Q: What does PBEsol with the coupling to phonons give for Rh₃Ca₂P (space group R3̄m)?
A: The Sommerfeld coefficient γ is 11.72 mJ/(mol K²).

Task: estimate the AMSET (r2SCAN's bands fitted to HSE06's, with spin-orbit coupling) result for CuZn2GaS4 (space group I-4) (temperature: 300, bands: hse06, carriers: holes, doping: 19).
Answer: Seebeck coefficient with 10¹⁹ holes per cm³ at 300 K by AMSET 375 μV/K, peak power factor with holes at 300 K by AMSET 25.8 μW/(cm K²) and peak figure of merit with holes at 300 K for an assumed lattice 0.45

Q: What does r2SCAN+D4 give for YGeTe₃ (space group R3̄)?
A: The calculated band gap is 1.06 eV.

Task: estimate the r²SCAN result for RhTe₂ (space group C2/m).
Answer: phonon-limited resistivity at 300 K 27.4 μΩ cm

Task: estimate the r²SCAN result for AlIr₂La (space group R3̄m).
Answer: density 12.48 g/cm³, energy above competing phases 6 meV/atom, cohesive energy 6.36 eV/atom and states at Fermi level 0.41 per eV per atom

Q: What does BEEF-vdW against the same mixture give for K6HCl3 (space group P3m1) (compare: mixture)?
A: The energy in BEEF-vdW above the mixture of its competing phases is 35 meV per atom.

Task: estimate the optB86b-vdW result for Mg₂C₂AsN₃ (space group C2).
Answer: energy of formation -0.18 eV/atom

Q: What does PBEsol+Gutzwiller give for InRu₂Sc (space group Fm3̄m)?
A: The mass enhancement by the Gutzwiller approximation is 1.05, the electronic heat capacity coefficient γ by the Gutzwiller approximation, per formula unit is 11.1 mJ/(mol K²) and the root-mean-square local moment along one axis by the Gutzwiller approximation, on the most magnetic site is 1.39 μB.

Q: What does PBEsol, for the best-conducting or the mean polarisation give for AlSr₂Si₂ (space group I4/mmm) (wavelength: 555, thickness: 10)?
A: The energy of the lowest plasmon for the best-conducting or the mean polarisation is 10.63 eV.

Q: What does r2SCAN+D4 give for IrTe6I3 (space group R-3c)?
A: The volume is 35.0 Å³/atom.

Task: estimate the r2SCAN+rVV10 result for antiperovskite PbNd₃N.
Answer: density 8.65 g/cm³, energy above competing phases -23 meV/atom and states at Fermi level 0.59 per eV per atom

Q: What does r²SCAN give for LaNaSe₂ (space group R3̄m)?
A: The volume is 28.6 Å³/atom.

Task: estimate the a learned potential, quasi-harmonic to first order, on a structure that the potential relaxed and DFT didn't result for Zn₂Rh₅SiB₂ (space group P4/mbm).
Answer: mean linear thermal expansion at 300 K by a learned potential 9.3 10⁻⁶/K, mean linear thermal expansion from 300 to 1000 K by a learned potential 10.2 10⁻⁶/K, mean Grüneisen parameter at 300 K by a learned potential 2.16, thermal pressure coefficient at 300 K by a learned potential 6.53 MPa/K, thermal expansion along a at 300 K by a learned potential 9.6 10⁻⁶/K and thermal expansion along b at 300 K by a learned potential 9.6 10⁻⁶/K

Task: estimate the r2SCAN+rVV10 result for Zr₂CsTe₆ (space group Immm).
Answer: density 5.99 g/cm³, cohesive energy 4.07 eV/atom and states at Fermi level 0.14 per eV per atom

Task: estimate the r²SCAN result for NaAgTa2O6 (space group R3).
Answer: energy of formation -2.56 eV/atom

Task: estimate the r²SCAN result for YGe₂ (space group Cmcm).
Answer: density 6.03 g/cm³, energy above competing phases 33 meV/atom, cohesive energy 4.61 eV/atom and states at Fermi level 0.43 per eV per atom